Calculated properties

Rb2TlMn2Cl7 [I4/mmm] was studied in hybrid DFT (HSE06), where its calculated minimum direct band gap equals 5.42 eV and its calculated electronic band gap Eg with SOC included equals 4.96 eV. CaMg2Al6O12 [P-6] was studied in DFT (r2SCAN), where its calculated minimum direct band gap equals 3.88 eV. Within hybrid DFT (HSE06), MnAlCl₅ [C2/c, #15] is found to have a calculated minimum direct band gap of 5.34 eV. C₂₄H₃₄N₂O₂Si₂ [P1̄, #2] was studied in hybrid DFT (HSE06), where its calculated minimum direct band gap equals 5.07 eV and its calculated electronic band gap Eg with SOC included equals 5.07 eV. C₂₉H₂₀CoN₂O₃P [C2, #5] was studied in hybrid DFT (HSE06), where its calculated minimum direct band gap equals 4.58 eV and its calculated electronic band gap Eg with SOC included equals 4.53 eV. Within hybrid DFT (HSE06), MnGa4O8 [C2/m] is found to have a calculated minimum direct band gap of 3.50 eV. Within hybrid DFT (HSE06), K2Tl2HgBr6 [C2/m] is found to have a calculated minimum direct band gap of 2.80 eV, a calculated electronic band gap Eg with SOC included of 2.73 eV and a calculated direct band gap with SOC of 2.73 eV. Within hybrid DFT (HSE06), Hg₃ZnSe₄ [I4̄2m, #121] is found to have a calculated minimum direct band gap of 0.39 eV, a calculated electronic band gap Eg with SOC included of 0.27 eV and a calculated direct band gap with SOC of 0.27 eV. Within hybrid DFT (HSE06), C₄H₁₀Cl₂N₂NiO₂ [P2₁/c, #14] is found to have a calculated minimum direct band gap of 5.37 eV. KTlAg₂Br₆ [R3, #146] was studied in r²SCAN+rVV10, where its calculated minimum direct band gap equals 0.54 eV and its calculated electronic band gap Eg with SOC included equals 0.53 eV. Within hybrid DFT (HSE06), NaAg₂YF₆ [C2/m, #12] is found to have a calculated minimum direct band gap of 4.49 eV, a calculated electronic band gap Eg with SOC included of 4.26 eV and a calculated direct band gap with SOC of 4.39 eV. Ba₅Ta₂O₁₀ [Cmc2₁, #36] was studied in hybrid DFT (HSE06), where its calculated minimum direct band gap equals 4.46 eV, its calculated electronic band gap Eg with SOC included equals 4.38 eV and its calculated direct band gap with SOC equals 4.45 eV. Within DFT (r2SCAN), GeOSe [I2₁2₁2₁, #24] is found to have a calculated minimum direct band gap of 2.50 eV. Within r²SCAN+rVV10, Mg₇SBr₁₂ [R3̄, #148] is found to have a calculated minimum direct band gap of 4.74 eV. Ba2NbSbO6 [Pmmn] was studied in hybrid DFT (HSE06), where its calculated minimum direct band gap equals 3.16 eV, its calculated electronic band gap Eg with SOC included equals 3.14 eV and its calculated direct band gap with SOC equals 3.14 eV. Within hybrid DFT (HSE06), Rb₃Np₃ZrSe₈ [R3̄m, #166] is found to have a calculated minimum direct band gap of 1.32 eV. Within r²SCAN+rVV10, Tl₄OIBr [P2₁/m, #11] is found to have a calculated minimum direct band gap of 2.34 eV and a calculated electronic band gap Eg with SOC included of 2.10 eV. KAg₂MoBr₈ [P1̄, #2] was studied in hybrid DFT (HSE06), where its calculated minimum direct band gap equals 0.63 eV. Pb₂TiF₈ [C2/m, #12] was studied in DFT (r2SCAN), where its calculated minimum direct band gap equals 3.51 eV and its calculated electronic band gap Eg with SOC included equals 3.50 eV. Within hybrid DFT (HSE06), Sr₈AuBi₅ [I4̄, #82] is found to have a calculated minimum direct band gap of 1.20 eV, a calculated electronic band gap Eg with SOC included of 0.54 eV and a calculated direct band gap with SOC of 0.68 eV. Within r²SCAN+rVV10, Cs₃Pr₂NdSe₆ [C2/m, #12] (remark: 4f levels left out) is found to have a calculated minimum direct band gap of 2.41 eV. Within hybrid DFT (HSE06), FrReF₈ [P4/nmm, #129] is found to have a calculated minimum direct band gap of 3.71 eV, a calculated electronic band gap Eg with SOC included of 3.31 eV and a calculated direct band gap with SOC of 3.31 eV. Within hybrid DFT (HSE06), CaB₂C₆ [Fmm2, #42] is found to have a calculated minimum direct band gap of 1.02 eV and a calculated electronic band gap Eg with SOC included of 1.02 eV. FeV₂O₆ [C2/m, #12] was studied in hybrid DFT (HSE06), where its calculated minimum direct band gap equals 2.01 eV.